Ag2CdGeSe2Te2 [Fmm2, no. 42] by r2SCAN -> formation energy -0.27 eV per atom
SrCa4MgSe6 [C2/m] by SevenNet-0+D3(BJ) (machine-learned potential) -> formation energy -1.96 eV per atom